stepped Nb(110) surface with a single Bi adatom at a close-packed step | r2SCAN+rVV10 (remark: this method missed its lab check on metal adatoms; the slab's magnetism may be an artefact) | E_ads(step foot) relative to the gas-phase atom (negative = exothermic) -4.938 eV
lone Bi adatom at a square-microfaceted A step on Zn(0001) | r2SCAN+rVV10 (remark: this method missed its lab check on metal adatoms) | E_ads(step foot) relative to the gas-phase atom (negative = exothermic) -3.086 eV
lone Ir adatom at a square-microfaceted A step on Re(0001) | RPBE (remark: the same calculation in r2SCAN+rVV10 missed its lab check on metal adatoms) | E_ads(step foot) relative to the gas-phase atom (negative = exothermic) -7.323 eV
lone Ti adatom at a square-microfaceted A step on Mg(0001) | DFT-PBEsol (remark: the same calculation in r2SCAN+rVV10 missed its lab check on metal adatoms; the adatom is metastable, as it's lower once it enters or rearranges the surface) | E_ads(step foot) relative to the gas-phase atom (negative = exothermic) -3.393 eV
single Fe adatom at a close-packed step of fcc Co(100) | RPBE (remark: the same calculation in r2SCAN+rVV10 missed its lab check on metal adatoms) | E_ads(step foot) relative to the gas-phase atom (negative = exothermic) -4.087 eV
a single Au adatom at a B step (with a triangular microfacet) of Hf(0001) | r2SCAN+rVV10 (remark: this method missed its lab check on metal adatoms; the slab's magnetism may be an artefact) | E_ads(step foot) relative to the gas-phase atom (negative = exothermic) -5.245 eV
single Al atom adsorbed at the B step edge (triangular microfacet) of Ru(0001) | RPBE (remark: the same calculation in r2SCAN+rVV10 missed its lab check on metal adatoms) | E_ads(step foot) relative to the gas-phase atom (negative = exothermic) -4.389 eV
stepped Ni(100) surface with a single Sn adatom at a close-packed step | r2SCAN+rVV10 (remark: this method missed its lab check on metal adatoms) | E_ads(step foot) relative to the gas-phase atom (negative = exothermic) -5.251 eV
stepped V(110) surface with a single Mn adatom at a close-packed step | r2SCAN+rVV10 (remark: this method missed its lab check on metal adatoms; functionals disagree on its spin) | E_ads(step foot) relative to the gas-phase atom (negative = exothermic) -3.654 eV
lone Sb adatom at a square-microfaceted A step on Ag(111) | r2SCAN+rVV10 (remark: not checked against measurements) | E_ads(step foot) relative to the gas-phase atom (negative = exothermic) -3.636 eV